Computed values

Calculations on N<sub>2</sub>H<sub>4</sub> adsorbed on Ru(0001) precovered with 1.3 dmpd per nm² (1.59 nm² cell, dmpd: 2,4-dimethylpentadienyl) with optB88-vdW//rev-vdW-DF2 (remark: the same calculation in rev-vdW-DF2 missed its lab check on clean surfaces; the clean surface's cell may differ in width) yield a change in adsorption energy relative to the clean surface (positive = weaker binding) of 0.31 eV.

With optB88-vdW//rev-vdW-DF2, we obtain for Rh(C<sub>2</sub>H<sub>4</sub>)<sub>2</sub>(acac) adsorbed on the (111) facet of rhodium precovered with 6.4 CH<sub>3</sub> per square nanometre (1.57 nm² cell, acac: acetylacetonate) (remark: the same calculation in rev-vdW-DF2 missed its lab check on clean surfaces; it may split as it lands; it binds differently on the clean surface) a change in adsorption energy relative to the clean surface (positive = weaker binding) of 1.18 eV.

Calculations on SiH<sub>3</sub>N(CH<sub>3</sub>)<sub>2</sub>/CoSi(100) (Co/Si termination, acac precoverage 2.6 × 10¹⁴ cm⁻²) (1.56 nm² cell, acac: acetylacetonate) with rev-vdW-DF2 (remark: this method missed its lab check on clean surfaces; it may split as it lands; an adsorbed state may be short-lived; the clean surface's cell may differ in width; it binds differently on the clean surface) yield a change in adsorption energy relative to the clean surface (positive = weaker binding) of 1.66 eV.